DFT results

Formula; Space group; Theory; Result; lab value
CsPr₂Ag₃Te₅; Cmcm; r2SCAN+rVV10 shifted to the HSE06 gap; "refractive index at 589 nm (along a) 3.74; refractive index at 589 nm (along b) 3.60; refractive index at 589 nm (along c) 3.84"; -
Sr3GaP3; Cmce; r2SCAN+rVV10 shifted to the HSE06 gap; "refractive index at 589 nm (along a) 3.43; refractive index at 589 nm (along b) 3.15; refractive index at 589 nm (along c) 3.23"; -
CuNb(PO4)2; P21/m; r2SCAN shifted to the HSE06 gap; "refractive index at 589 nm (along b) 1.74; refractive index at 589 nm (at 19° from a) 1.94; refractive index at 589 nm (at 17° from c) 1.90"; -
Na₄HfTe₄; I4̄2m; r2SCAN+rVV10 shifted to the HSE06 gap; "refractive index at 589 nm (across c) 2.30; refractive index at 589 nm (along c) 2.28"; -
ordered Cs₀.₅Rb₀.₁₂₅K₀.₃₇₅Br; R3̄m; r2SCAN+rVV10 shifted to the HSE06 gap; "refractive index at 589 nm (across c) 1.64; refractive index at 589 nm (along c) 1.65"; -
CuZnSi4O10; P4/ncc; r2SCAN shifted to the HSE06 gap; "refractive index at 589 nm (across c) 1.66; refractive index at 589 nm (along c) 1.60"; -
CsAgBrF; P63mc; r2SCAN+rVV10 shifted to the HSE06 gap; "refractive index at 589 nm (across c) 1.82; refractive index at 589 nm (along c) 1.68"; -
CsPuH₂Cl₈; P1̄; r2SCAN+rVV10 shifted to the HSE06 gap; "refractive index at 589 nm (at 38° from a) 1.92; refractive index at 589 nm (at 40° from b) 1.95; refractive index at 589 nm (at 39° from c) 1.99"; -
Y₂SiO₅; Pnma; r2SCAN shifted to the HSE06 gap; "refractive index at 589 nm (along a) 1.85; refractive index at 589 nm (along b) 1.86; refractive index at 589 nm (along c) 1.85"; "Y2SiO5 (C2/c): refractive index 1.785 (single crystal, at 633 nm, printed as n_xy); Y2SiO5 (monoclinic C, C2/c): refractive index 1.8 (single crystal)"
Fr₂PtPo₂; Immm; r2SCAN+rVV10 shifted to the HSE06 gap; "refractive index at 589 nm (along a) 4.54; refractive index at 589 nm (along b) 3.59; refractive index at 589 nm (along c) 2.56"; -
Tl₃YPu₂S₆; C2/m; r2SCAN+rVV10 shifted to the HSE06 gap; "refractive index at 589 nm (perpendicular to the ab plane) 2.58; refractive index at 589 nm (along a) 2.66; refractive index at 589 nm (along b) 2.70"; -
RbYF₄; Cmcm; r2SCAN shifted to the HSE06 gap; "refractive index at 589 nm (along a) 1.40; refractive index at 589 nm (along b) 1.42; refractive index at 589 nm (along c) 1.40"; -
Na₃MnH₈; I4̄2m; r2SCAN shifted to the HSE06 gap; "refractive index at 589 nm (across c) 1.84; refractive index at 589 nm (along c) 1.86"; -
NiAlTeO6; P42nm; r2SCAN+U shifted to the HSE06 gap; "refractive index at 589 nm (across c) 2.41; refractive index at 589 nm (along c) 2.78"; -
AgTiO(PO4); C2/c; r2SCAN shifted to the HSE06 gap; "refractive index at 589 nm (perpendicular to the bc plane) 2.01; refractive index at 589 nm (along b) 2.09; refractive index at 589 nm (along c) 2.35"; -
K₈Sb₂Se; Immm; r2SCAN+rVV10 shifted to the HSE06 gap; "refractive index at 589 nm (along a) 2.65; refractive index at 589 nm (along b) 2.79; refractive index at 589 nm (along c) 2.89"; -
CuCrZrS4; P2/m; r2SCAN shifted to the HSE06 gap; "refractive index at 589 nm (at 33° from a) 3.45; refractive index at 589 nm (at 31° from c) 3.87; refractive index at 589 nm (along b) 4.46"; -
CsInP2Se7; C2; r2SCAN+rVV10 shifted to the HSE06 gap; "refractive index at 589 nm (along c) 2.61; refractive index at 589 nm (along b) 2.73; refractive index at 589 nm (perpendicular to the bc plane) 2.82"; -
CaCoTe₂O₈; Cmmm; r2SCAN+U shifted to the HSE06 gap; "refractive index at 589 nm (along a) 2.16; refractive index at 589 nm (along b) 1.96; refractive index at 589 nm (along c) 2.13"; -
Li₂BeSiS₄; I4̄; r2SCAN shifted to the HSE06 gap; "refractive index at 589 nm (across c) 2.17; refractive index at 589 nm (along c) 2.19"; -
Tl₃Cd₂I₇; Pbam; r2SCAN+rVV10 shifted to the HSE06 gap; "refractive index at 589 nm (along a) 2.46; refractive index at 589 nm (along b) 2.50; refractive index at 589 nm (along c) 2.47"; -
Ag₃UCl₈; C222; r2SCAN+U shifted to the HSE06 gap; "refractive index at 589 nm (along a) 2.01; refractive index at 589 nm (along b) 1.98; refractive index at 589 nm (along c) 2.08"; -
Tl₂NiAs₂O₆; P1̄; r2SCAN+U+rVV10 shifted to the HSE06 gap; "refractive index at 589 nm (nearly perpendicular to the ab plane) 2.08; refractive index at 589 nm (at 8° from a) 2.12; refractive index at 589 nm (at 12° from b) 2.26"; -
Cs₃Li₂PuCl₉; P3̄m1; r2SCAN+rVV10 shifted to the HSE06 gap; "refractive index at 589 nm (across c) 1.81; refractive index at 589 nm (along c) 1.85"; -